{"compound": "tungsten(111) (Im3̄m) on CaGa₄O₇(201̄) (C2/c)", "method": "r2SCAN+rVV10", "remark": "this method failed a lab check: work of separation", "work of separation [J/m²]": 2.59}
{"compound": "BaSiN₂(010) (Cmce)/barium titanate (010) (Amm2) stack", "method": "r2SCAN+rVV10 with HSE06 band edges", "valence offset (film less substrate) [eV]": 2.60, "conduction offset (film less substrate) [eV]": 3.23}
{"compound": "P63/mmc Mg(0001) on Pa-3 SrN2O6(111)", "method": "r2SCAN+rVV10 with HSE06 band edges", "remark": "this method failed a lab check: a barrier's change between two metals on one substrate", "electron barrier [eV]": 1.09, "hole barrier [eV]": 4.70}
{"compound": "P-1 CaGe2O5(100) on I-42d SiO2(110)", "method": "r2SCAN+rVV10", "shortest distance across [Å]": 1.62, "interface dipole [eV]": -0.487}
{"compound": "discandium carbide (0001) (P3̄m1) on germanium monosulfide (100) (Pnma)", "method": "r2SCAN+rVV10", "remark": "this method failed a lab check: work of separation", "work of separation [J/m²]": 2.78}
{"compound": "aluminum(110) (Fm3̄m) on indium phosphide (110) (F4̄3m)", "method": "r2SCAN+rVV10", "shortest distance across [Å]": 2.35, "interface dipole [eV]": -0.444}
{"compound": "hexagonal Mn₃Ge", "method": "DFT (r2SCAN)", "net moment [μB/atom]": 0.66, "measured": "Mn3Ge (D0_22, I4/mmm): saturation moment per atom = 0.23 μB (298 K, composition Mn3.4Ge)"}
{"compound": "film of nickel arsenide (101̄1) (P6₃/mmc) on zinc thioaluminate (111) (Fd3̄m), coincidence cell 2", "method": "r2SCAN+rVV10 with HSE06 band edges", "remark": "this method failed a lab check: a barrier's change between two metals on one substrate", "electron barrier [eV]": 1.44, "hole barrier [eV]": 1.97}
{"compound": "Mo0.5W0.5Te2 on MoSeTe", "method": "HSE06 with r2SCAN's spin-orbit shift", "computed lower sheet's gap [eV]": 1.59, "computed upper sheet's gap [eV]": 1.29}
{"compound": "ScSe2", "space_group": "C2/m", "method": "DFT (r2SCAN)", "volume [Å³/atom]": 24.5}
{"compound": "film of PrMg(100) (Pm3̄m) on La₄Ti₃O₁₂(101̄4) (R3̄), coincidence cell 2", "method": "r2SCAN+rVV10 with HSE06 band edges", "remark": "this method failed a lab check: a barrier's change between two metals on one substrate; 4f levels left out", "electron barrier [eV]": 0.619, "hole barrier [eV]": 3.88}
{"compound": "gallium nitride/AlₓGa₁₋ₓN (x = 0.5) heterojunction on a (0001) GaN substrate", "method": "HSE06+SOC", "electron barrier from the first layer into the second [eV]": 0.559, "computed first layer's gap [eV]": 3.22, "computed second layer's gap [eV]": 4.12}
{"compound": "P-3m1 AgScSe2(10-10) on P63/mmc WSe2(0001)", "method": "r2SCAN+rVV10", "work of separation [J/m²]": 0.253, "shortest distance across [Å]": 3.44, "interface dipole [eV]": 0.0446}
{"compound": "platinum(111) (Fm3̄m) on NaRhO₂(0001) (R3̄m), coincidence cell 2", "method": "r2SCAN+rVV10", "remark": "this method failed a lab check: work of separation", "work of separation [J/m²]": 1.31}
{"compound": "rubidium hexachloroplatinate (111) (Fm3̄m) on tellurium(101̄0) (P3₁21)", "method": "r2SCAN+rVV10", "work of separation [J/m²]": 0.239, "shortest distance across [Å]": 3.36, "interface dipole [eV]": 0.0127}
{"compound": "I4/mmm Mn3Ga(001) on P63/mmc MoS2(0001)", "method": "r2SCAN+rVV10", "shortest distance across [Å]": 2.34, "interface dipole [eV]": -0.675}
{"compound": "thallium(III) fluoride (010) (Pnma)/molybdenum ditelluride (0001) (P6₃/mmc) stack", "method": "r2SCAN+rVV10 with HSE06 band edges", "valence offset (film less substrate) [eV]": -3.23, "conduction offset (film less substrate) [eV]": -1.20}
{"compound": "P63/mmc Ti2GaN(0001) on Fm-3m Au(111), fit 2", "method": "r2SCAN+rVV10", "work of separation [J/m²]": 4.58, "shortest distance across [Å]": 2.73, "contact potential [eV]": -0.363}
{"compound": "Tl(0001) on Al2O3(100) (β-gallia structure)", "method": "r2SCAN+rVV10", "spacing [Å]": 3.17}
{"compound": "P6/mmm YGa2(0001) on Cc Cu2SiS3(010)", "method": "r2SCAN+rVV10", "remark": "this method failed a lab check: work of separation", "work of separation [J/m²]": 2.25}
{"compound": "AuMo on amorphous HfO2", "method": "r2SCAN with HSE06 band edges", "remark": "a learned potential made the glass; doubtful", "hole barrier [eV]": 3.56}
{"compound": "film of nickel diantimonide (010) (Pnnm) on Bi₂GeO₅(100) (Cmc2₁)", "method": "r2SCAN+rVV10 with HSE06 band edges", "remark": "this method failed a lab check: a barrier's change between two metals on one substrate", "electron barrier [eV]": 0.284, "hole barrier [eV]": 3.25}
{"compound": "film of PdCoO₂(011̄2) (R3̄m) on rubidium hydride (100) (Fm3̄m)", "method": "r2SCAN+rVV10 with HSE06 band edges", "remark": "this method failed a lab check: a barrier's change between two metals on one substrate", "electron barrier [eV]": 2.39, "hole barrier [eV]": 1.51}
{"compound": "I4/mmm MoSi2(001) on I-42d SiO2(110)", "method": "r2SCAN+rVV10 with HSE06 band edges", "remark": "this method failed a lab check: a barrier's change between two metals on one substrate", "electron barrier [eV]": 3.32, "hole barrier [eV]": 4.51}
{"compound": "film of molybdenum dioxide (101) (P4₂/mnm) on Zn₂PN₃(100) (Cmc2₁), coincidence cell 2", "method": "r2SCAN+rVV10 with HSE06 band edges", "remark": "this method failed a lab check: a barrier's change between two metals on one substrate", "electron barrier [eV]": 1.79, "hole barrier [eV]": 2.42}
{"compound": "Pm-3m SrTiO3(100) on F-43m ZnS(100), fit 2", "method": "r2SCAN+rVV10 with HSE06 band edges", "valence offset (film less substrate) [eV]": -0.954, "conduction offset (film less substrate) [eV]": -1.02}
{"compound": "chalcopyrite SnMgP₂", "method": "an optimally tuned hybrid (PBE-based)", "tuned share of exact exchange at short range [%]": 23.6, "spread of the Wannier function that it's tuned on [Å²]": 3.00}
{"compound": "InSr on top of amorphous silica", "method": "r2SCAN with HSE06 band edges", "remark": "a learned potential made the glass; doubtful", "hole barrier [eV]": 6.34}
{"compound": "film of tantalum nitride (112̄0) (P6̄m2) on ZnO₂H₂(001) (P2₁2₁2₁)", "method": "r2SCAN+rVV10 with HSE06 band edges", "remark": "this method failed a lab check: a barrier's change between two metals on one substrate", "electron barrier [eV]": 0.442, "hole barrier [eV]": 4.48}
{"compound": "polar orthorhombic hafnia-type zirconia(110) covered by nickel monoaluminide (110)", "method": "r2SCAN+rVV10", "spacing [Å]": 1.96}
{"compound": "P63/mmc RhTe(10-10) on Cm ScAl3N4(010) [wurtzite (11-20)]", "method": "r2SCAN+rVV10", "shortest distance across [Å]": 2.13, "interface dipole [eV]": 1.13}
{"compound": "beta-gallium oxide", "method": "DFT (r2SCAN)", "density [g/cm³]": 5.93, "energy above competing phases [meV/atom]": -335, "cohesive energy [eV/atom]": 4.93, "measured": "density = 5.88 g/cm³ (beta), cohesive energy = 4.94 eV per atom (heats of formation)"}